[r2SCAN+SOC] IrGe2 (space group Fm-3m), (110) surface, 16.7 Å film: density of states within about 0.2 eV of the Fermi energy = 0.403 states/eV per atom